ScNbS4 (P2/m, No. 10), +1.5% equibiaxial strain in (100) by PBE+D3(BJ) => density of states within about 0.2 eV of the Fermi energy 0.122 states/eV per atom, ΔE vs. the undeformed cell 3.782 meV per atom, mean biaxial stress (tension positive) 2.200 GPa
cubic V3Si by MS2 (remark: doubtful: the average over energy may be far from the value at the Fermi level itself, and can even change the other way) => density of states within about 0.2 eV of the Fermi energy 1.486 states/eV per atom